Relaxed structures from a DFT study of WC (P-6m2); WC-type structure, in compression along [2-1-10]

They can include metastable forms, forms that only their symmetry keeps from distorting, and reference structures, such as a clean host or a free molecule. Many lattices were held, and may come from another functional.

The crystal (WC), relaxed in r2SCAN with its compressive strain held at 0.8% and its other strains free:
{"group": "Amm2", "cell": {"a": 2.838, "b": 2.889, "c": 5.055}, "sites": [["C", "2b", 0.5, 0, 0.333], ["W", "2a", 0, 0, 0.0003]]}

The crystal (WC), relaxed in r2SCAN with its compressive strain held at 2% and its other strains free:
{"group": "Amm2", "cell": {"a": 2.843, "b": 2.854, "c": 5.074}, "sites": [["C", "2b", 0.5, 0, 0.3326], ["W", "2a", 0, 0, 0.0008]]}

The crystal (WC), relaxed in r2SCAN with its compressive strain held at 4% and its other strains free:
{"group": "Amm2", "cell": {"a": 2.85, "b": 2.795, "c": 5.101}, "sites": [["C", "2b", 0.5, 0, 0.6681], ["W", "2a", 0, 0, 0.9985]]}

The crystal (WC), relaxed in r2SCAN with its compressive strain held at 6% and its other strains free:
{"group": "Amm2", "cell": {"a": 2.857, "b": 2.737, "c": 5.129}, "sites": [["C", "2b", 0.5, 0, 0.6688], ["W", "2a", 0, 0, 0.9979]]}

The crystal (WC), relaxed in r2SCAN with its compressive strain held at 8% and its other strains free:
{"group": "Amm2", "cell": {"a": 2.866, "b": 2.679, "c": 5.157}, "sites": [["C", "2b", 0.5, 0, 0.6696], ["W", "2a", 0, 0, 0.9971]]}

The crystal (WC), relaxed in r2SCAN with its compressive strain held at 10% and its other strains free:
{"group": "Amm2", "cell": {"a": 2.877, "b": 2.621, "c": 5.171}, "sites": [["C", "2b", 0.5, 0, 0.6704], ["W", "2a", 0, 0, 0.9963]]}

The crystal (WC), relaxed in r2SCAN with its compressive strain held at 12% and its other strains free:
{"group": "Amm2", "cell": {"a": 2.887, "b": 2.562, "c": 5.203}, "sites": [["C", "2b", 0.5, 0, 0.6715], ["W", "2a", 0, 0, 0.9951]]}

The crystal (WC), relaxed in r2SCAN with its compressive strain held at 14% and its other strains free:
{"group": "Amm2", "cell": {"a": 2.9, "b": 2.504, "c": 5.227}, "sites": [["C", "2b", 0.5, 0, 0.3276], ["W", "2a", 0, 0, 0.0057]]}

The crystal (WC), relaxed in r2SCAN with its compressive strain held at 16% and its other strains free:
{"group": "Amm2", "cell": {"a": 2.914, "b": 2.446, "c": 5.253}, "sites": [["C", "2b", 0.5, 0, 0.3265], ["W", "2a", 0, 0, 0.0068]]}

The crystal (WC), relaxed in r2SCAN with its compressive strain held at 18% and its other strains free:
{"group": "Amm2", "cell": {"a": 2.941, "b": 2.388, "c": 5.287}, "sites": [["C", "2b", 0.5, 0, 0.3245], ["W", "2a", 0, 0, 0.0088]]}

The crystal (WC), relaxed in r2SCAN with its compressive strain held at 20% and its other strains free:
{"group": "Amm2", "cell": {"a": 2.994, "b": 2.329, "c": 5.33}, "sites": [["C", "2b", 0.5, 0, 0.3217], ["W", "2a", 0, 0, 0.0117]]}

The crystal (WC), relaxed in r2SCAN with its compressive strain held at 22% and its other strains free:
{"group": "Amm2", "cell": {"a": 3.072, "b": 2.271, "c": 5.39}, "sites": [["C", "2b", 0.5, 0, 0.3189], ["W", "2a", 0, 0, 0.0144]]}

The crystal (WC), relaxed in r2SCAN with its compressive strain held at 24% and its other strains free:
{"group": "Amm2", "cell": {"a": 3.161, "b": 2.213, "c": 5.422}, "sites": [["C", "2b", 0.5, 0, 0.3139], ["W", "2a", 0, 0, 0.0194]]}

The crystal (WC), relaxed in r2SCAN with its compressive strain held at 23% and its other strains free:
{"group": "Amm2", "cell": {"a": 3.116, "b": 2.242, "c": 5.406}, "sites": [["C", "2b", 0.5, 0, 0.3163], ["W", "2a", 0, 0, 0.017]]}

The crystal (WC), relaxed in r2SCAN with its compressive strain held at 26% and its other strains free:
{"group": "Amm2", "cell": {"a": 3.215, "b": 2.155, "c": 5.452}, "sites": [["C", "2b", 0.5, 0, 0.3106], ["W", "2a", 0, 0, 0.0227]]}

The crystal (WC), relaxed in r2SCAN with its compressive strain held at 28% and its other strains free, with forces of up to 0.19 eV/Å left:
{"group": "Amm2", "cell": {"a": 3.25, "b": 2.096, "c": 5.515}, "sites": [["C", "2b", 0.5, 0, 0.309], ["W", "2a", 0, 0, 0.0243]]}

The crystal (WC), relaxed in r2SCAN with its compressive strain held at 30% and its other strains free, with forces of up to 0.24 eV/Å left:
{"group": "Amm2", "cell": {"a": 3.316, "b": 2.038, "c": 5.559}, "sites": [["C", "2b", 0.5, 0, 0.3058], ["W", "2a", 0, 0, 0.0276]]}

The crystal (WC), relaxed in PBEsol with its compressive strain held at 0.8% and its other strains free:
{"group": "Amm2", "cell": {"a": 2.831, "b": 2.876, "c": 5.034}, "sites": [["C", "2b", 0.5, 0, 0.333], ["W", "2a", 0, 0, 0.0004]]}

The crystal (WC), relaxed in PBEsol with its compressive strain held at 2% and its other strains free:
{"group": "Amm2", "cell": {"a": 2.835, "b": 2.841, "c": 5.052}, "sites": [["C", "2b", 0.5, 0, 0.3324], ["W", "2a", 0, 0, 0.0009]]}

The crystal (WC), relaxed in PBEsol with its compressive strain held at 4% and its other strains free:
{"group": "Amm2", "cell": {"a": 2.843, "b": 2.783, "c": 5.08}, "sites": [["C", "2b", 0.5, 0, 0.6685], ["W", "2a", 0, 0, 0.9982]]}

The crystal (WC), relaxed in PBEsol with its compressive strain held at 6% and its other strains free:
{"group": "Amm2", "cell": {"a": 2.851, "b": 2.726, "c": 5.109}, "sites": [["C", "2b", 0.5, 0, 0.6692], ["W", "2a", 0, 0, 0.9974]]}

The crystal (WC), relaxed in PBEsol with its compressive strain held at 8% and its other strains free:
{"group": "Amm2", "cell": {"a": 2.861, "b": 2.668, "c": 5.134}, "sites": [["C", "2b", 0.5, 0, 0.67], ["W", "2a", 0, 0, 0.9966]]}

The crystal (WC), relaxed in PBEsol with its compressive strain held at 10% and its other strains free:
{"group": "Amm2", "cell": {"a": 2.872, "b": 2.61, "c": 5.154}, "sites": [["C", "2b", 0.5, 0, 0.329], ["W", "2a", 0, 0, 0.0044]]}

The crystal (WC), relaxed in PBEsol with its compressive strain held at 12% and its other strains free:
{"group": "Amm2", "cell": {"a": 2.882, "b": 2.552, "c": 5.181}, "sites": [["C", "2b", 0.5, 0, 0.6722], ["W", "2a", 0, 0, 0.9945]]}

The crystal (WC), relaxed in PBEsol with its compressive strain held at 14% and its other strains free:
{"group": "Amm2", "cell": {"a": 2.895, "b": 2.494, "c": 5.208}, "sites": [["C", "2b", 0.5, 0, 0.3268], ["W", "2a", 0, 0, 0.0065]]}

The crystal (WC), relaxed in PBEsol with its compressive strain held at 16% and its other strains free:
{"group": "Amm2", "cell": {"a": 2.909, "b": 2.436, "c": 5.237}, "sites": [["C", "2b", 0.5, 0, 0.3255], ["W", "2a", 0, 0, 0.0078]]}

The crystal (WC), relaxed in PBEsol with its compressive strain held at 18% and its other strains free:
{"group": "Amm2", "cell": {"a": 2.938, "b": 2.378, "c": 5.27}, "sites": [["C", "2b", 0.5, 0, 0.3234], ["W", "2a", 0, 0, 0.01]]}

The crystal (WC), relaxed in PBEsol with its compressive strain held at 20% and its other strains free, with forces of up to 0.12 eV/Å left:
{"group": "Amm2", "cell": {"a": 2.988, "b": 2.32, "c": 5.313}, "sites": [["C", "2b", 0.5, 0, 0.3199], ["W", "2a", 0, 0, 0.0134]]}

The crystal (WC), relaxed in PBEsol with its compressive strain held at 22% and its other strains free:
{"group": "Amm2", "cell": {"a": 3.065, "b": 2.262, "c": 5.371}, "sites": [["C", "2b", 0.5, 0, 0.317], ["W", "2a", 0, 0, 0.0163]]}

The crystal (WC), relaxed in PBEsol with its compressive strain held at 24% and its other strains free:
{"group": "Amm2", "cell": {"a": 3.145, "b": 2.204, "c": 5.405}, "sites": [["C", "2b", 0.5, 0, 0.3131], ["W", "2a", 0, 0, 0.0202]]}

The crystal (WC), relaxed in PBEsol with its compressive strain held at 21% and its other strains free:
{"group": "Amm2", "cell": {"a": 3.026, "b": 2.291, "c": 5.342}, "sites": [["C", "2b", 0.5, 0, 0.3188], ["W", "2a", 0, 0, 0.0145]]}

The crystal (WC), relaxed in PBEsol with its compressive strain held at 21.5% and its other strains free:
{"group": "Amm2", "cell": {"a": 3.048, "b": 2.276, "c": 5.355}, "sites": [["C", "2b", 0.5, 0, 0.318], ["W", "2a", 0, 0, 0.0153]]}

The crystal (WC), relaxed in PBEsol with its compressive strain held at 26% and its other strains free:
{"group": "Amm2", "cell": {"a": 3.203, "b": 2.146, "c": 5.429}, "sites": [["C", "2b", 0.5, 0, 0.3105], ["W", "2a", 0, 0, 0.0229]]}

The crystal (WC), relaxed in PBEsol with its compressive strain held at 28% and its other strains free:
{"group": "Amm2", "cell": {"a": 3.254, "b": 2.088, "c": 5.49}, "sites": [["C", "2b", 0.5, 0, 0.3067], ["W", "2a", 0, 0, 0.0267]]}

The crystal (WC), relaxed in PBEsol with its compressive strain held at 30% and its other strains free:
{"group": "Amm2", "cell": {"a": 3.301, "b": 2.03, "c": 5.56}, "sites": [["C", "2b", 0.5, 0, 0.3022], ["W", "2a", 0, 0, 0.0311]]}

The crystal (WC), relaxed in RPBE with its compressive strain held at 0.8% and its other strains free:
{"group": "Amm2", "cell": {"a": 2.86, "b": 2.91, "c": 5.093}, "sites": [["C", "2b", 0.5, 0, 0.333], ["W", "2a", 0, 0, 0.0003]]}

The crystal (WC), relaxed in RPBE with its compressive strain held at 2% and its other strains free:
{"group": "Amm2", "cell": {"a": 2.864, "b": 2.875, "c": 5.111}, "sites": [["C", "2b", 0.5, 0, 0.3325], ["W", "2a", 0, 0, 0.0008]]}

The crystal (WC), relaxed in RPBE with its compressive strain held at 4% and its other strains free:
{"group": "Amm2", "cell": {"a": 2.872, "b": 2.816, "c": 5.139}, "sites": [["C", "2b", 0.5, 0, 0.3318], ["W", "2a", 0, 0, 0.0016]]}

The crystal (WC), relaxed in RPBE with its compressive strain held at 6% and its other strains free:
{"group": "Amm2", "cell": {"a": 2.879, "b": 2.757, "c": 5.167}, "sites": [["C", "2b", 0.5, 0, 0.6689], ["W", "2a", 0, 0, 0.9977]]}

The crystal (WC), relaxed in RPBE with its compressive strain held at 8% and its other strains free:
{"group": "Amm2", "cell": {"a": 2.889, "b": 2.699, "c": 5.194}, "sites": [["C", "2b", 0.5, 0, 0.6697], ["W", "2a", 0, 0, 0.997]]}

The crystal (WC), relaxed in RPBE with its compressive strain held at 10% and its other strains free:
{"group": "Amm2", "cell": {"a": 2.9, "b": 2.64, "c": 5.21}, "sites": [["C", "2b", 0.5, 0, 0.6705], ["W", "2a", 0, 0, 0.9962]]}

The crystal (WC), relaxed in RPBE with its compressive strain held at 12% and its other strains free:
{"group": "Amm2", "cell": {"a": 2.911, "b": 2.581, "c": 5.241}, "sites": [["C", "2b", 0.5, 0, 0.3283], ["W", "2a", 0, 0, 0.005]]}

The crystal (WC), relaxed in RPBE with its compressive strain held at 14% and its other strains free:
{"group": "Amm2", "cell": {"a": 2.922, "b": 2.523, "c": 5.264}, "sites": [["C", "2b", 0.5, 0, 0.3274], ["W", "2a", 0, 0, 0.0059]]}

The crystal (WC), relaxed in RPBE with its compressive strain held at 16% and its other strains free:
{"group": "Amm2", "cell": {"a": 2.939, "b": 2.464, "c": 5.295}, "sites": [["C", "2b", 0.5, 0, 0.3262], ["W", "2a", 0, 0, 0.0071]]}

The crystal (WC), relaxed in RPBE with its compressive strain held at 18% and its other strains free:
{"group": "Amm2", "cell": {"a": 2.967, "b": 2.405, "c": 5.328}, "sites": [["C", "2b", 0.5, 0, 0.3242], ["W", "2a", 0, 0, 0.0091]]}

The crystal (WC), relaxed in RPBE with its compressive strain held at 20% and its other strains free:
{"group": "Amm2", "cell": {"a": 3.014, "b": 2.347, "c": 5.366}, "sites": [["C", "2b", 0.5, 0, 0.3211], ["W", "2a", 0, 0, 0.0122]]}

The crystal (WC), relaxed in RPBE with its compressive strain held at 22% and its other strains free:
{"group": "Amm2", "cell": {"a": 3.095, "b": 2.288, "c": 5.429}, "sites": [["C", "2b", 0.5, 0, 0.3178], ["W", "2a", 0, 0, 0.0155]]}

The crystal (WC), relaxed in RPBE with its compressive strain held at 24% and its other strains free:
{"group": "Amm2", "cell": {"a": 3.176, "b": 2.229, "c": 5.469}, "sites": [["C", "2b", 0.5, 0, 0.3141], ["W", "2a", 0, 0, 0.0193]]}

The crystal (WC), relaxed in RPBE with its compressive strain held at 21% and its other strains free:
{"group": "Amm2", "cell": {"a": 3.056, "b": 2.317, "c": 5.398}, "sites": [["C", "2b", 0.5, 0, 0.3197], ["W", "2a", 0, 0, 0.0136]]}

The crystal (WC), relaxed in RPBE with its compressive strain held at 21.5% and its other strains free:
{"group": "Amm2", "cell": {"a": 3.078, "b": 2.303, "c": 5.413}, "sites": [["C", "2b", 0.5, 0, 0.319], ["W", "2a", 0, 0, 0.0144]]}

The crystal (WC), relaxed in RPBE with its compressive strain held at 26% and its other strains free:
{"group": "Amm2", "cell": {"a": 3.242, "b": 2.171, "c": 5.521}, "sites": [["C", "2b", 0.5, 0, 0.3099], ["W", "2a", 0, 0, 0.0234]]}

The crystal (WC), relaxed in RPBE with its compressive strain held at 28% and its other strains free:
{"group": "Amm2", "cell": {"a": 3.277, "b": 2.112, "c": 5.557}, "sites": [["C", "2b", 0.5, 0, 0.3069], ["W", "2a", 0, 0, 0.0264]]}

The crystal (WC), relaxed in RPBE with its compressive strain held at 30% and its other strains free, with forces of up to 0.11 eV/Å left:
{"group": "Amm2", "cell": {"a": 3.344, "b": 2.053, "c": 5.6}, "sites": [["C", "2b", 0.5, 0, 0.3037], ["W", "2a", 0, 0, 0.0296]]}
